Simulation summary

Compound & System & Method & Remark & Result \\
\hline
gaseous HfH(vinyl)3 & name: hydridotrivinylhafnium & ωB97X-D3(BJ) & - & Hf-H distance (center to ligand) 1.892 Å; Hf-C distance (center to ligand) 2.176 Å; C-Hf-C angle 105 degrees; C-Hf-H angle 114 degrees \\
gaseous HfH(OMe)3 & - & PBE0-D3(BJ) & - & Hf-H distance (centre to ligand) 1.851 Å; Hf-O distance (centre to ligand) 1.904 Å; intrinsic atomic orbital charge on the central Hf 1.45 e; Bader charge on the central Hf 2.54 e \\
gaseous HfHCl2 & name: dichlorohydridohafnium & ωB97X-D3(BJ) & - & Hf-H distance 1.874 Å; Hf-Cl distance (center to ligand) 2.332 Å; Cl-Hf-Cl angle 126 degrees; Cl-Hf-H angle 117 degrees \\
gas-phase reaction HfCl4 + SiH(OSiH3)3 → HfHCl3 + SiCl(OSiH3)3 & second reactant: a molecular model of a hydride; surface modeled: silica & ωB97X-D3(BJ) & - & Hf-H distance (new bond in the first product) 1.83 Å; Hf-H Mayer bond order (new bond in the first product) 0.98; Hirshfeld charge on the Hf in the first product 0.66 e; Si-Cl distance (new bond in the second product) 2.06 Å; Si-Cl Mayer bond order (new bond in the second product) 1.12; Hirshfeld charge on the Si at the reaction site in the second product 0.57 e \\
gaseous HfH & name: hafnium monohydride & ωB97X-D3(BJ) & - & Hf-H distance 1.844 Å \\
vapor-phase conversion of HfCl4 and BH3 into HfHCl3 and BH2Cl by exchange of ligands & - & ωB97X-D3(BJ) & - & Hf-H distance (new bond in the first product) 1.83 Å; Hf-H Mayer bond order (new bond in the first product) 0.98; Hirshfeld charge on the Hf in the first product 0.66 e \\
gaseous HfH(NMe2)3⁻ & doublet, anion of: tris(dimethylamido)hydridohafnium & ωB97X-D3(BJ) & more diffuse functions might bind the anion more; the ion is at best metastable & Hf-H distance (center to ligand) 1.943 Å; shortest Hf-N distance (center to ligand) 2.096 Å; longest Hf-N distance (center to ligand) 2.101 Å; smallest H-Hf-N angle 98 degrees; largest H-Hf-N angle 148 degrees; smallest N-Hf-N angle 98 degrees \\
gaseous HfH2Cl⁺ & singlet, cation of: chlorodihydridohafnium & ωB97X-D3(BJ) & - & Hf-H distance (center to ligand) 1.792 Å; Hf-Cl distance 2.229 Å; smallest Cl-Hf-H angle 102 degrees; largest Cl-Hf-H angle 103 degrees; H-Hf-H angle 104 degrees \\
the gas-phase ligand exchange HfCl4 + Si2H6 → HfHCl3 + SiH3SiH2Cl & - & ωB97X-D3(BJ) & - & Hf-H distance (new bond in the first product) 1.83 Å; Hf-H Mayer bond order (new bond in the first product) 0.98; Hirshfeld charge on the Hf in the first product 0.66 e; Si-Cl distance (new bond in the second product) 2.06 Å; Si-Cl Mayer bond order (new bond in the second product) 1.11; Hirshfeld charge on the Si at the reaction site in the second product 0.25 e \\
the gas-phase ligand exchange Hf(CH3O)4 + BH3 → HfH(CH3O)3 + BH2OCH3 & - & ωB97X-D3(BJ) & - & Hf-H distance (new bond in the first product) 1.87 Å; Hf-H Mayer bond order (new bond in the first product) 0.95; Hirshfeld charge on the Hf in the first product 0.79 e; B-O distance (new bond in the second product) 1.34 Å; B-O Mayer bond order (new bond in the second product) 1.38; Hirshfeld charge on the B in the second product 0.19 e \\
gaseous HfHF2⁻ & singlet, anion of: difluorohydridohafnium & ωB97X-D3(BJ) & - & Hf-H distance 1.929 Å; Hf-F distance (center to ligand) 1.946 Å; F-Hf-F angle 123 degrees; F-Hf-H angle 118 degrees \\